First-principles data

Calculations on TaPd2Au2 (C2/m) with r²SCAN yield an average partial charge on tantalum by Bader partitioning of 1.68 e, an average partial charge on palladium by Bader partitioning of -0.33 e and an average partial charge on gold by Bader partitioning of -0.51 e.